{"formula": "Ag4SiO4", "sg": "P42/n", "xc": "DFT-r2SCAN", "crystal density [g/cm3]": 6.65, "formation energy ΔEcp relative to the most competing phases [meV/atom]": -9, "cohesive energy [eV atom⁻¹]": 4.17}
{"formula": "Cs2TiOF4", "sg": "P4/nmm", "xc": "r2SCAN+rVV10", "mean refractive index change per unit pressure [10⁻³ per GPa]": 20.65, "maximum stress-optic coefficient [per TPa]": 25.4, "largest longitudinal-mode acousto-optic figure of merit [10⁻¹⁵ s³/kg]": 48.65, "maximum Brillouin figure of merit n⁷p²/(ρv) [10⁻⁹ m² s/kg]": 292.9}
{"formula": "WO2(SO4)", "sg": "Pc", "xc": "r2SCAN+D4", "frequency of the lowest-lying optical mode [cm^-1]": 50, "highest Γ-point phonon frequency including LO–TO splitting [cm^-1]": 1462, "total width of the hyperbolic bands [cm^-1]": 551, "lowest polar phonon frequency [cm^-1]": 50}
{"formula": "LiPtH2", "sg": "P4/mmm", "xc": "DFT-r2SCAN", "electrical resistivity at 300 K [μΩ-cm]": 4}
{"formula": "KBr3", "sg": "Pnnm", "xc": "DFT-HSE06", "calculated minimum direct energy gap [eV]": 3.35}
{"formula": "Sc3CoAl3Ge2", "sg": "P-62m", "xc": "DFT-r2SCAN", "crystal density [g/cm3]": 4.62, "formation energy ΔEcp relative to the most competing phases [meV/atom]": -44, "cohesive energy [eV atom⁻¹]": 4.69, "Fermi-level density of states [per eV per atom]": 0.29}
{"formula": "ordered Ba0.5Sr0.5O", "sg": "R-3m", "xc": "DFT-HSE06", "net magnetization [Bohr magnetons per atom]": 0.0}
{"formula": "NaZr2Te3", "sg": "R3m", "xc": "DFT-r2SCAN", "atomic volume [A^3/atom]": 26}
{"formula": "SrAu2Ge2", "sg": "I4/mmm", "xc": "PBEsol with the coupling to phonons", "Sommerfeld constant γ [mJ/(mol K²)]": 6.28}
{"formula": "Ca5MgP4", "sg": "Pnma", "xc": "r2SCAN+rVV10", "atomic volume [A^3/atom]": 24}
{"formula": "TaH", "sg": "P63mc", "xc": "DFT-r2SCAN", "E_f [eV atom⁻¹]": 0.0}
{"formula": "InBO2", "sg": "P21", "xc": "DFT-PBE", "E_f [eV atom⁻¹]": -1.8}
{"formula": "Li2PbBi", "sg": "Fm-3m", "xc": "DFT-r2SCAN", "atomic volume [A^3/atom]": 23}
{"formula": "NaHSe", "sg": "R3m", "xc": "DFT-PBE", "net magnetization [Bohr magnetons per atom]": 0.0}
{"formula": "H2O2", "sg": "P41212", "xc": "DFT-HSE06", "net magnetization [Bohr magnetons per atom]": 0.0}
{"formula": "3R-ZrCl2", "sg": "R3m", "xc": "DFT-HSE06", "calculated band-gap energy [eV]": 1.4}